At the r2SCAN level, breyite (CaSiO3) in P-1 shows a static dielectric constant ε0 of 8.6. Experiment gives it a static permittivity of 6 (wollastonite, at 10 kHz).